Simulation summary

1. BaCaF$_4$ (No. 166), (11$\bar{2}$0)-oriented surface, film thickness 10.3 Å: revPBE surface energy σ 0.4 J/m2
2. C40 niobium disilicide, (0001)-oriented surface, film thickness 8.8 Å: PW91 (remark: doubtful: it includes the strain energy of another functional's geometry) surface energy σ 2.2 J/m2
3. trigonal tellurium, (0001)-oriented surface, film thickness 9.9 Å: DFT (LDA) surface energy σ 0.6 J/m2
4. MgAg$_3$ (No. 139), (100)-oriented surface, film thickness 6.1 Å: EAM (force field) surface energy σ 0.8 J/m2